First-principles data

layered LiMoO₂ (R-3m) was studied in r2SCAN+rVV10, where its formation energy equals -2.05 eV/atom.
Rb24SrCd7I40 (I-4m2) was studied in HSEsol, where its formation energy equals -1.35 eV/atom.
Rb2SeCl4 (I4/mmm) was studied in DFT (r2SCAN), where its formation energy equals -1.46 eV/atom.
SrMg4Zn (Pmma) was studied in DFT (r2SCAN), where its formation energy equals -0.11 eV/atom.